## Th$_2$PbC in R-3m, element: Pb
r²SCAN, harmonic results
RMS displacement of Pb along one axis at 298 K (r2SCAN): 0.138 Å